First-principles data

Task: estimate the r2SCAN+rVV10 result for an unsupported (010) nanosheet comprising 6 cationic layers of m-ZrO$_{2}$ (P21/c) (2 × (O → 2 F) per face per cell, cell area 27 Å²) (remark: not checked against measurements).
Answer: average Bader charge per cation in cation layer 1 from each surface, both sides averaged 2.76 e, average Bader charge per cation in cation layer 2 from each surface, both sides averaged 2.67 e and average Bader charge per cation in cation layer 3 from each surface, both sides averaged 2.67 e